{"compound": "Cd3Hg3S4Se2", "space_group": "P1", "system": "2 + 2 superlattice", "method": "DFT-PBEsol", "reflectance R at λ = 589 nm [%]": 26.98, "real refractive index (589 nm)": 3.019, "589 nm extinction coefficient": 0.622, "real refractive index (193 nm)": 2.054, "193 nm extinction coefficient": 1.431}